Simulation summary

| Compound | System | Functional | Remark | Energy relative to bulk rutile (P42/mnm) and isolated NH3 at 0 K [meV per cation] | E_rel of the parent bulk (ref. bulk rutile, P42/mnm) [meV per cation] |
|---|---|---|---|---|---|
| a free-standing (001) film of 6 cation layers cut from brookite (Pbca) TiO2 | indexed on a 9.2 × 5.4 × 5.1 Å cell, with 2 NH3 taken up on each face per 50 Å² cell | PBEsol on r2SCAN+rVV10 geometries | not checked against measurements; these methods wrongly put other TiO2 phases below rutile | 58.1 | -41.9 |